First-principles data

amorphous SiO2 with 4.1 OH/nm², (2,4-dimethylpentadienyl)(ethylcyclopentadienyl)ruthenium adsorbed, 1.45 nm² cell by r2SCAN+rVV10 (remark: one patch of a glass that a learned potential made; the slab has a lower form) -> Δμ per cell on adsorption (positive for positive end outward) 0.28 e Å, ZPVE contribution to the adsorption energy 0.05 eV, ΔS_ads^harm at 250 °C, 1 bar -197 J/(mol K)